Compound; Space group; Theory; Density of states N(E) averaged over approximately EF ± 0.2 eV [states/eV per atom]
TiMo2; Cmmm; LAK; 1.095